DFT results

## Nb₃Mn₃C [I4₁md]
r2SCAN meta-GGA results
C-site Vzz: 0.22 ×10²¹ V/m²
η of the EFG at C: 0.31